gaseous CuCl(PF3), name: chloro(trifluorophosphine)copper by ωB97M-V without VV10//ωB97X-D3(BJ) (remark: not checked against measurements) => mean static electronic polarizability 9.33 Å³
3-layer GaS slab with the stacking sequence AbbA BccB CaaC, stacking sequence read from the bottom up, capital letters denote anions by r2SCAN+rVV10 (remark: not checked against measurements) => valence band maximum relative to the vacuum above (at 0.10 of the way from Γ to K) -6.053 eV, share of the valence band maximum on layer 1 from the bottom 24 %, share of the valence band maximum on layer 2 from the bottom 52 %, share of the valence band maximum on layer 3 from the bottom 25 %, conduction band minimum relative to the vacuum above (at M) -3.870 eV, share of the conduction band minimum on layer 1 from the bottom 23 %
HfO2 in Pca21, C on O's site next to Ta on Hf's site, charge -1, at a 4-fold site of O, C1 symmetry, local vibrational mode: the only one, mainly a stretch of Ta-C by r2SCAN (remark: its lab check passed, but had no case like this) => isotope shift of the harmonic wavenumber (¹³C in place of ¹²C at the defect's C) -32.0 cm-1
gaseous ZrClBr⁻, doublet, anion of: bromochlorozirconium by ωB97M-V//ωB97X-D3(BJ) (remark: a ground state's spin is unsure) => electronic energy of the quartet relative to the doublet 0.35 eV
wz-Al₀.₇₅Sc₀.₂₅N with Zr and compensating vacancies on 6.25% and 2.08% of the cation lattice sites, respectively, film orientation (0001), +1% biaxial strain, single quasi-random Al₃₂Sc₁₂Zr₃N₄₈ supercell, mono-domain by LDA (remark: the same calculation in r2SCAN+rVV10 missed its lab check) => piezoelectric constant d33,f of a clamped film (along its normal) 19.45 pm/V
isolated Bi atom on substrate-free 1H-MoSe₂ single layer with two side-by-side through-thickness Se divacancies by RPBE on r2SCAN+rVV10 geometries (remark: not checked against measurements; leaving the opening costs more) => barrier to pass through the sheet from where it lands 2.45 eV
Pt_5 adsorbed on O-for-N substituted TiN(111) (the next N layer fully replaced by O), most favorable adsorption geometry found, cluster unreacted with the surface by PBEsol (remark: the same calculation in r2SCAN+rVV10 missed its lab check; rests on an intact structure that is metastable against reacting with the surface; a cluster changed between flat and heaped in this method; an idealized termination; the flat form isn't level) => binding energy per atom against isolated adatoms (positive if bound) 1.99 eV, energy per atom relative to the bulk metal 2.40 eV, energy to split into adsorbed clusters of 3 and 2 atoms 3.34 eV
gas-phase ion-pair formation e⁻ + ZnEt2(AsH3) → ZnEt(AsH3)⁺ + C2H5⁻ + e⁻ by r2SCAN-D4//ωB97X-D3(BJ) (remark: not checked against measurements) => thermochemical threshold energy at 0 K 8.51 eV
two-atom system of uncharged Ga and Rh in free space, lowest-energy electronic state found by scalar-relativistic r2SCAN => energy of the next electron configuration found above the lowest (1 Å apart) 0.29 eV, energy of the next electron configuration found above the lowest (1.1 Å apart) 0.61 eV, energy of the next electron configuration found above the lowest (1.2 Å apart) 0.45 eV, energy of the next electron configuration found above the lowest (1.3 Å apart) 0.89 eV, energy of the next electron configuration found above the lowest (1.8 Å apart) 0.46 eV, energy of the next electron configuration found above the lowest (2 Å apart) 0.05 eV
uncovered (0001) face of ruthenium, Cl atom (bonded to 3 Ru of the surface; one of 2 alike) of the adsorbed product of the step SiH2Cl* → SiH2* + Cl* (earlier: SiH2Cl2 dissociates at its bond to Cl), adsorbed at an areal density of 0.99/nm² by RPBE ΔSCF on r2SCAN+rVV10 geometries (remark: not checked against measurements; two H had left the Si atom beforehand, which the equation doesn't show; the product may have lower forms) => core-level Cl 2p3/2 binding-energy shift (relative to Cl bonded to Si in gaseous SiH2Cl2, after adding the adsorbate-free surface's work function) -2.71 eV
indium gallium oxide (amorphous, 1 In per 5 Ga), O atom (neighbours Ga at 1.88 Å (which has 4 O), Ga at 1.92 Å (3 O), Ga at 1.96 Å (5 O); 2.39 Å from the defect) at an O vacancy (charge +1; the missing O was bonded to 1 In and 2 Ga; nearest metals Ga at 1.5 Å, Ga at 2.5 Å, In at 2.6 Å, In at 3.4 Å and Ga at 3.6 Å) by r2SCAN (remark: a learned potential made the glass; this form is never the stable one in HSE06) => net s spin on the atom (in its PAW sphere) 0.009 electrons, net p spin on the atom (in its PAW sphere) 0.052 electrons
clean Si(001)-(2×1) surface, reaction Si3H8(g) → SiH(SiH3)2* + H* (dissociative adsorption) at the two atoms of one dimer (bare Si and bare Si), slab model with a 2.36 nm² lateral cell by transition-state theory on RPBE//r2SCAN+rVV10 (remark: r2SCAN+rVV10 missed its lab check on barriers) => log10 of the rate of crossing the barrier in s⁻¹ (from the gas at 1 Torr, per free site, 400 °C) -1.7, log10 of the rate of crossing the barrier in s⁻¹ (from the gas at 1 Torr, per free site, 600 °C) -1.1, log10 of the rate of crossing the barrier in s⁻¹ (from the gas at 1 Torr, per free site, 800 °C) -0.7, log10 of the rate of crossing the barrier in s⁻¹ (from the gas at 1 Torr, per free site, 1000 °C) -0.4
amorphous InGaZnO4 (cooled at 270 K/ps), O atom (neighbours Ga at 1.82 Å (which has 3 O), Ga at 1.83 Å (4 O), Zn at 2.02 Å (5 O); 2.79 Å from the defect) at an O vacancy (charge +1; the missing O was bonded to 1 Ga and 2 Zn; nearest metals Ga at 1.6 Å, Zn at 2.0 Å, Zn at 2.4 Å, Ga at 2.7 Å and Ga at 2.7 Å) by LAK on r2SCAN geometries (remark: a learned potential made the glass; this form is never the stable one in HSE06) => net s spin on the atom (in its PAW sphere) 0.007 electrons, net p spin on the atom (in its PAW sphere) 0.044 electrons
Si-site S at the coincidence heterointerface of CoSi₂(111) (Si termination) with Ti(0001), solute coverage 1 atom per 0.86 nm², 7:12 coincidence cell, 10.9° rotation, Ti strained -2.2% and -2.2% by r2SCAN (remark: not checked against measurements; an idealized interface, with no sites tried inside the Ti; the partner has distorted; the fracture surfaces are metastable; the host has moments that may be an artifact; the interface was relaxed in a higher electronic state; the conductor would break within itself first) => free-surface segregation energy from a substitutional site in bulk CoSi2 (negative if bound) (solute on the Ti fracture surface) -2.99 eV
F-for-S substitution in a suspended 2H Janus WSSe monolayer by r2SCAN+rVV10 + SOC (remark: such values missed their lab check) => transition level above valence band (+1/0) 0.72 eV, transition level below conduction band (+1/0) 0.86 eV, transition level relative to the vacuum level (+1/0) -4.71 eV, transition level above valence band (0/-1) 1.72 eV, transition level below conduction band (0/-1) -0.14 eV, transition level relative to the vacuum level (0/-1) -3.71 eV
amorphous indium gallium zinc oxide with an atomic ratio of In:Ga:Zn = 10:1:1, In atom (neighbours O at 2.05, 2.09 and 2.09 Å; H at 1.85 and 2.01 Å; nearest metal In at 3.36 Å; 1.66 Å from the defect) at an O vacancy holding two H (charge 0; as two H on metals; the missing O was bonded to 3 In; nearest metals In at 1.7 Å, In at 2.3 Å, In at 2.3 Å, In at 3.1 Å and In at 3.6 Å) by r2SCAN ΔSCF (remark: not checked against measurements; a learned potential made the glass) => core-level In 3d binding-energy shift (relative to its element's mean in the defect-free film) 0.29 eV
indium gallium oxide (amorphous, 3 In per 1 Ga), Ga atom (with a share of the trapped electrons; neighbours O at 1.85, 1.89 and 1.90 Å; nearest metal In at 2.50 Å; 2.46 Å from the defect) at interstitial H (charge -1; as a hydroxyl; nearest metals Ga at 2.5 Å, Ga at 2.5 Å, In at 2.5 Å, In at 2.6 Å and In at 2.7 Å) by HSE06 on r2SCAN geometries (remark: such values missed their lab check; a learned potential made the glass; metals trap two of the electrons, and in HSE06 such forms are almost never as stable as charge +1) => quadrupole coupling C_Q of ⁷¹Ga -21.1 MHz, field-gradient asymmetry η 0.78
SiH₃OC(CH₃)(CHC(CH₃)(O))/Ni(111) by rev-vdW-DF2 (remark: a lower, chelated state may have been missed; some starts fell apart, so it may be short-lived) => zero-point energy change on adsorption -0.01 eV, net Bader charge on the adsorbate -0.03 e, work function change on adsorption (one adsorbate per 0.85 nm²) -1.97 eV, highest harmonic wavenumber of the adsorbate 3078 cm-1
SrSnO₃ perovskite, (111) film at 0% biaxial strain, space group Pnma, pseudocubic axes a ≤ b ≤ c, single domain at 0 K and fixed strain by LDA (remark: not checked against measurements) => mean static permittivity 16.1, static permittivity normal to the film 16.7, static permittivity along a 16.9, static permittivity along b 15.7, static permittivity along c 15.7
AlN, Li_Al center, charge -2, atom: Al with 4 N at 1.81 to 1.91 Å, 3.1 Å from the defect by PBEsol ΔSCF on r2SCAN geometries (remark: such values missed their lab check, which had only other elements) => core-level Al 2p binding-energy shift (relative to the perfect crystal) -1.18 eV
monoclinic (P21/c) ZrO2 with Mg on 3.12% of the cation sites and compensating vacancies on 1.56% of the O sites, clamped to the polar phase's (001) plane at -1% biaxial strain, in its own lowest orientation, one quasi-random Zr31MgO63 cell by r2SCAN (remark: not checked against measurements) => energy relative to the polar Pca21 film -39.0 meV per formula unit
indium zinc oxide (amorphous, 1 In per 1 Zn), O atom (bonded to 2 In and 2 Zn; 3.98 Å from the defect) at interstitial H (charge -1; as a hydroxyl; nearest metals In at 2.6 Å, Zn at 2.6 Å, In at 2.6 Å, Zn at 2.7 Å and In at 2.9 Å) by r2SCAN (remark: not checked against measurements; a learned potential made the glass; it may ionize in a larger cell; metals trap two of the electrons, and in HSE06 such forms are almost never as stable as charge +1; without the cell's charged background, about 0.2 eV higher per unit of positive charge; with the core hole its sign may differ) => initial-state O 1s binding-energy shift (relative to its element's mean in the defect-free film) 0.63 eV, initial-state O 1s binding-energy shift (relative to the same atom without the defect) 0.27 eV
V₂Nb₄Si₅ in Ibam, orthorhombic, structure optimized with r2SCAN, axes chosen so that b > a > c by r2SCAN + SOC + Boltzmann transport with a constant relaxation time (remark: the same calculation in r2SCAN missed its lab check on Hall coefficients for a constant mean free path; a component's sign depends on the scattering that is assumed) => ordinary weak-field Hall coefficient at 295 K (negative if electron-like) (field along a) -5.22 ×10⁻¹⁰ m³/C, ordinary weak-field Hall coefficient at 295 K (negative if electron-like) (field along b) -3.92 ×10⁻¹⁰ m³/C, ordinary weak-field Hall coefficient at 295 K (negative if electron-like) (field along c) -1.84 ×10⁻¹⁰ m³/C, ordinary weak-field Hall coefficient at 295 K (negative if electron-like) (averaged over directions) -3.66 ×10⁻¹⁰ m³/C
dissociation of InClBr into InCl and Br in the gas phase by B2GP-PLYP-D3(BJ)//ωB97X-D3(BJ) (remark: not checked against measurements) => bond dissociation energy at 0 K 1.33 eV